- CsBrCl2 (R-3m): r²SCAN hole eff. mass (directional harmonic avg.) 2.274 m_e, Voigt–Reuss–Hill shear modulus 6.91 GPa, Young's modulus (Voigt–Reuss–Hill average) 17.65 GPa, C11 23.80 GPa, C12 9.38 GPa
- Ga2SiSe (I-42d): LDA hole eff. mass (directional harmonic avg.) 0.168 m_e, Voigt–Reuss–Hill shear modulus 35.41 GPa, Young's modulus (Voigt–Reuss–Hill average) 90.51 GPa, C11 98.84 GPa, C12 54.33 GPa
- Mg2Si2PSb3 (C2): mBEEF hole eff. mass (directional harmonic avg.) 0.263 m_e
- TlHBr2 (I4/mcm): GGA-PBEsol hole eff. mass (directional harmonic avg.) 0.514 m_e, Voigt–Reuss–Hill shear modulus 7.13 GPa, Young's modulus (Voigt–Reuss–Hill average) 18.89 GPa, C11 30.96 GPa, C12 18.79 GPa, C13 13.64 GPa
- CsTlTiF6 (P312): vdW-DF3-opt2 hole eff. mass (directional harmonic avg.) 4.542 m_e
- In2Ga2AlAs5 (Imm2): GGA-PBEsol (remark: doubtful: the gap is so narrow that the bands may be inverted) hole eff. mass (directional harmonic avg.) 0.053 m_e
- LiInSe2 (I4_1/amd): r²SCAN (remark: doubtful) hole eff. mass (directional harmonic avg.) 0.609 m_e
- Sr3PbTe4 (P4/mmm): TM hole eff. mass (directional harmonic avg.) 0.241 m_e
- BaTiS3 (R-3c): r2SCAN+D3(BJ)-ATM (remark: doubtful: the gap is so narrow that the bands may be inverted) hole eff. mass (directional harmonic avg.) 1.088 m_e
- KSrSb (P4/nmm): GGA-PBEsol (remark: doubtful) hole eff. mass (directional harmonic avg.) 1.301 m_e
- NaScBi2O6 (R3): GGA-PBEsol (remark: doubtful) hole eff. mass (directional harmonic avg.) 1.684 m_e
- NaBeBi (P63/mmc): r²SCAN hole eff. mass (directional harmonic avg.) 0.184 m_e
- In3AlO6 (P-6m2): r²SCAN (remark: doubtful) hole eff. mass (directional harmonic avg.) 4.950 m_e
- Ag2InGaSeTe3 (P1): HSEsol hole eff. mass (directional harmonic avg.) 0.209 m_e, Voigt–Reuss–Hill shear modulus 17.58 GPa, Young's modulus (Voigt–Reuss–Hill average) 47.24 GPa, maximum zone-centre phonon frequency ω_max of the modelled cell 230.2 cm⁻¹, ΔE_mix vs. C2 Ag2In2SeTe3 and C2 Ag2Ga2SeTe3 1.244 meV per atom, Poisson's ratio (Hill) 0.343
- Ag3AuC4N4S4 (Pm): HSE06 hole eff. mass (directional harmonic avg.) 0.679 m_e, maximum zone-centre phonon frequency ω_max of the modelled cell 2259 cm⁻¹
- HgZn2S2Te (P3m1): mBJ hole eff. mass (directional harmonic avg.) 0.347 m_e